Compound; Space group; System; Method; Result
zinc-blende GeSi; F-43m; Er on Ge's site; r²SCAN; "distance from the Er atom to its nearest neighbour, Si (charge +1) 2.65 Å; displacement of the Er atom from the lattice site (charge +1) 1.01 Å; distance from the Er atom to its nearest neighbour, Si (charge 0) 2.70 Å; displacement of the Er atom from the lattice site (charge 0) 1.03 Å; distance from the Er atom to its nearest neighbour, Si (charge -1) 2.72 Å; displacement of the Er atom from the lattice site (charge -1) 1.04 Å"
4H-SiC; -; C-site Er, Wyckoff 2a site, 4-fold coordinated by Si, mean neighbour distance 1.89 Å; HSE; "distance from the Er atom to its nearest neighbour, Si (charge +2) 2.36 Å; displacement of the Er atom from the lattice site (charge +2) 0.98 Å; distance from the Er atom to its nearest neighbour, Si (charge +1) 2.34 Å; displacement of the Er atom from the lattice site (charge +1) 0.96 Å; distance from the Er atom to its nearest neighbour, C (charge -1) 2.41 Å; displacement of the Er atom from the lattice site (charge -1) 0.94 Å"